Computed values

compound & symmetry & system & method & result \\
\hline
hexagonal Bi$_{2}$S$_{3}$ & P6$_{3}$mc & temperature: 300, bands: hse06, carriers: electrons, doping: 19 & strained cells' levels (r²SCAN, without spin-orbit coupling) & electrons' deformation potential 4.3 eV \\
MgRhSn & F-43m & - & a learned potential, quasi-harmonic to first order, on a structure that the potential relaxed and DFT didn't & thermal expansion along c at 300 K by a learned potential 10.3 10⁻⁶/K \\